Calculated properties

With GAM, we obtain for a Cl-for-F substitution (2-fold site) in Rb₂TiF₅ in No. 123 (on 1 of 20 sublattice sites) a N(E) within ~0.4 eV of EF of 0.324 states/eV per atom, a spin polarisation near the Fermi level of 99.96 %, a net magnetic moment of the simulation cell (spin only) of 4 Bohr magnetons and a maximum atom-resolved spin moment of 0.943 Bohr magnetons.
With r²SCAN+SOC, we obtain for Sn₂Si₃ in No. 8 (remark: doubtful: the average over energy may be far from the value at the Fermi level itself, and can even change the other way) a N(E) within ~0.4 eV of EF of 0.063 states/eV per atom.
With DFT (r2SCAN), we obtain for Mg substituting for Sc (11-fold site) in Sc4Pt2Zn in R-3m (1 in 16) a N(E) within ~0.4 eV of EF of 0.633 states/eV per atom.
Calculations on a substitutional Mo dopant in rhodium metal (on 1 of 27 sublattice sites) with hybrid DFT (HSE06) yield a N(E) within ~0.4 eV of EF of 0.866 states/eV per atom.
With vdW-DF2, we obtain for a neutral Mo-on-Hf antisite in HfTiMoSi6 in P2 (36-atom cell) a N(E) within ~0.4 eV of EF of 0.308 states/eV per atom.
Calculations on neutral antisite Si on the Ag sublattice (site 2 of 4) in CaAg₄Al₈Si in No. 99 (supercell of 28 atoms) with LAK yield a N(E) within ~0.4 eV of EF of 0.266 states/eV per atom.
With DFT (r2SCAN), we obtain for a Co-for-Pd substitution in ZrRhPdAu in No. 47 (on 1 of 8 sublattice sites) a N(E) within ~0.4 eV of EF of 0.119 states/eV per atom.
With hybrid DFT (HSE06), we obtain for a Na-for-Hf substitution in Co₂HfSi₂ in No. 139 (on 1 of 5 sublattice sites) a N(E) within ~0.4 eV of EF of 0.268 states/eV per atom.